compound  space group  case  theory  remark  result  observed
Ba2GeP2  P21/c, #14  -  GW (G0W0 from r2SCAN)  -  calculated largest spacing between adjacent energy levels near the Fermi level 1.053 eV; calculated energy gap between occupied and unoccupied states 1.053 eV  -
ZrRu2Si2  I4/mmm  neutral Ru vacancy, 25-atom cell, from the pure elements  DFT-PBEsol  -  formation energy 1.99 eV  -
Fe3Pt  I4/mmm  -  DFT-HSE06  doubtful: it includes the strain energy of another functional's geometry  enthalpy of formation -0.21 eV per atom  -
Pd3CuAu4  Cmmm, #65  -  EAM (force field)  -  G_H 39.03 GPa; Young's modulus (Voigt–Reuss–Hill average) 108.8 GPa; highest zone-center phonon frequency of the computed cell 172.7 cm^-1; energy relative to the composition-weighted average of Pd3Cu5 and Pd3Au5 in their Cmmm forms -36.91 meV atom⁻¹; Voigt-Reuss-Hill Poisson ratio ν_VRH 0.393; longitudinal sound velocity v_l (polycrystalline) 3.761 km/s  -
Pd2Te3  P-3m1  (10-10) surface, 7.1 Å film  DFT-HSE06  -  near-Fermi-level density of states (DOS, window half-width ≈ 0.2 eV) 0.265 states/eV per atom  -
IrRh8(001) surface  I4/mmm, #139  3.8 Å thick film  DFT-HSE06  doubtful: it includes the strain energy of another functional's geometry  surface energy γ 2.73 J/m^2  -
cubic Hf3N4  I-43d, #220  Cr(Hf) defect, 1-in-12 replacement  DFT (LDA)  -  calculated energy gap between occupied and unoccupied states 0.063 eV  -
beta-CuI  P-3m1, #164  -  HISS+SOC  -  calculated energy gap 3.12 eV  CuI (sphalerite, F-43m): band gap 3.06 eV (298 K)
Ga2AlP3  Cc, #9  V(Al)^{0} defect, simulation box of 48 atoms  DD-r2SCANH  -  calculated largest spacing between adjacent energy levels near the Fermi level 1.273 eV; maximum spin magnetic moment on a single atom 0.390 μ_B  -
MgCd5STe5  P3m1, #156  -  B1WC  -  calculated largest spacing between adjacent energy levels near the Fermi level 1.592 eV; calculated energy gap between occupied and unoccupied states 1.592 eV  -
InGaAl2P4  R3m, #160  V(P)^{0} defect (next to 1 Al and 3 In), simulation box of 32 atoms  PBE0  doubtful  calculated largest spacing between adjacent energy levels near the Fermi level 0.832 eV; total magnetic moment per cell 0.496 μ_B; maximum spin magnetic moment on a single atom 0.065 μ_B  -
AlGa3Se6  Cm  -  DFT-HSE06  -  average distance from Ga to its 4 nearest neighbors 2.434 Å; average distance from Al to its 4 nearest neighbors 2.410 Å  -
CuAlGe  F-43m, #216  Al(i)^{0} defect, 24-atom supercell, referenced to the pure elements  MS0  doubtful: it includes the strain energy of another functional's geometry  formation energy 1.82 eV  -
Zr5NiZn4  P4/mmm, #123  -  DFT (LDA)  doubtful: it includes the strain energy of another functional's geometry  enthalpy of formation -0.29 eV per atom  -
fergusonite LuNbO4  C2/c  Pt substituting for Lu, 1 in 4  r2SCAN+rVV10  -  substitution energy 11.43 eV  -
NaBi2NbO6  P21/c  (010) surface, 6.0 Å film  r2SCAN+D3(BJ)-ATM  -  IP 6.17 eV  -